Within HSE, an N vacancy with added 2 H near the interface of Si3N4 on Si(001) (2.1 Å into the amorphous Si3N4 from interface 1) (remark: one site in one model; the defect moves or rebonds away from this site; not checked against measurements) is found to have a binding energy (positive if bound) relative to 2 separate atoms of interstitial H 4.3 Å into the amorphous Si3N4 (Fermi level at the VBM of Si) of -0.91 eV.